Calculated properties

We ran r²SCAN on La1 N1 Ta8 [P4/nmm, No. 129] and found that its net magnetization is 0.00 μ_B/atom.
When Cu5 Lu1 S4 [C2/c, No. 15] is calculated with r²SCAN, the net magnetization is 0.00 μ_B/atom.